DFT results

compound; symmetry; system; lab value; method; remark; result
Y2GeO5; C2/c, No. 15; C substituting for O (site 5 of 5), sublattice concentration 1/20; -; r²SCAN+rVV10; -; "total magnetic moment per cell 2 Bohr magnetons; largest local spin magnetic moment μ_spin 1.043 Bohr magnetons"
NpSi2; C2/c, No. 15; Sc substituting for Np, sublattice concentration 1/8; -; DFT (PBEsol); -; "DOS near E_F (about ±0.4 eV) 1.644 states/eV per atom; electron spin polarization in an energy window around E_F 8.92 %; total magnetic moment per cell 3.762 Bohr magnetons; largest local spin magnetic moment μ_spin 3.310 Bohr magnetons"
MgSO4; I41/amd, No. 141; (110) facet, 4.7 Å thick film; -; DFT (PBEsol); -; calculated bandgap energy 5.01 eV
GaNbO4; Pnc2; -; -; DFT (PBEsol); without LO-TO splitting; highest-frequency Γ mode without LO–TO splitting 838 cm^-1
rutile RuO2; -; P substituting for Ru, dopant: P, 12.5%; -; DFT (PBEsol); -; DOS near E_F (about ±0.4 eV) 0.635 states/eV per atom
InGa3PAs3; R3m, No. 160; neutral As-on-P antisite, calculated in a cell of 32 atoms; -; r2SCAN meta-GGA; -; "mean radial displacement of the defect's first coordination shell (positive outward) 0.053 Å; max. displacement of host atoms 0.067 Å"
InBr3; C2/m, No. 12; 2D sheet, N = 2 layers; -; GW (G₀W₀@PBEsol); -; calculated bandgap energy 4.99 eV
BiInSe3; Pnma, No. 62; (100) facet, 9.8 Å thick film; -; DFT (PBEsol); -; IP 5.96 eV
Sn3TeSe8; -; Bi substituting for Se (next to 3 Sn) in a sheet, sublattice concentration 1/24; -; r2SCAN meta-GGA; -; "a 7.753 Å; thickness d from the bottommost to the topmost atom 3.548 Å; average bond length at the dopant site (3 nearest neighbors) 2.942 Å; relative change in area per atom 0.565 %"
Ge5Si7; P2, No. 3; neutral Ge vacancy (site 2 of 3), germanium-rich, 48 atoms/cell; -; HSE06 hybrid DFT; doubtful: it includes the strain energy of another functional's geometry; energy of formation 4.04 eV
In2NbVO8; I-4, No. 82; -; -; MACE-MPA-0 (machine-learned potential); -; V/N 11.7 Å^3/atom
Ga2AlP2Sb; Cm, No. 8; (010) facet, 8.0 Å thick film; -; N12-SX; -; E_vac − E_CBM 3.75 eV
Li2H6PtO6; P-3, No. 147; 2D sheet, layer count 1; -; HSE06+D3; -; calculated smallest valence-to-conduction band gap at the same k-point 5.022 eV
SrRhCoAs2; I-4m2, No. 119; (100) facet, 5.9 Å thick film; -; HSE12; -; WF 4.18 eV
TiMoSe4; Cm, No. 8; 2D sheet, layer count 1; -; r²SCAN+D3(BJ)-ATM; -; heat of formation -0.82 eV/atom
Nb2W2Se7Te; P1, No. 1; S substituting for Se (site 3 of 7), sublattice concentration 1/14; -; r²SCAN+D3(BJ); -; DOS near E_F (about ±0.4 eV) 0.462 states/eV per atom
Sc5SiSeS3; Cm, No. 8; -; -; r2SCAN meta-GGA; -; "mass density 3.772 g cm⁻³; average nearest-neighbor distance 2.608 Å; a 11.90 Å; cell length b 5.317 Å; length of lattice vector c 8.411 Å; lattice angle β of the conventional cell 134.9 deg"
BaSrTe2; R-3m, No. 166; (11-20) facet, 9.6 Å thick film; -; HSE06 hybrid DFT; -; calculated bandgap energy 2.37 eV
Cu2ZnGeTe4; I-4, No. 82; Mn substituting for Ge, sublattice concentration 1/4; -; DFT (PBEsol); doubtful: the moment doesn't fit the electron count, so bands are partly filled on this k-mesh; "total magnetic moment per cell 3.224 Bohr magnetons; largest local spin magnetic moment μ_spin 3.723 Bohr magnetons"
SrMg9Pd3; P-1; neutral Pd vacancy (next to 8 Mg and 2 Pd), 26-atom cell, from the pure elements; -; vdW-DF-cx; doubtful: it includes the strain energy of another functional's geometry; energy of formation 2.40 eV
Mg4Ag5Zn; P4/mmm; -; -; r2SCAN meta-GGA; -; "a 3.284 Å; length of lattice vector c 16.19 Å; mass density 6.673 g cm⁻³; average nearest-neighbor distance 2.820 Å; shortest interatomic distance 2.747 Å"
BiTeS2O; P4/nmm, No. 129; (100) facet, 11.8 Å thick film; -; r²SCAN+rVV10; -; WF 4.89 eV
MgLaPdAg; R3m; (11-20) surface, 7.0 Å film; -; HSE06 hybrid DFT; -; WF 3.39 eV
Ge3Si2; I-4m2; neutral Ge-on-Si antisite (site 1 of 2), 30-atom cell; Si0.4Ge0.6 (alloy, amorphous): optical gap 1.53 eV (film, hydrogenated (about 10 at.% H), E04 gap (absorption 10^4 cm-1), photothermal deflection spectroscopy); DSH; -; "calculated maximum bandgap in the neighbourhood of the Fermi energy 0.911 eV; calculated occupied-unoccupied gap 0.911 eV"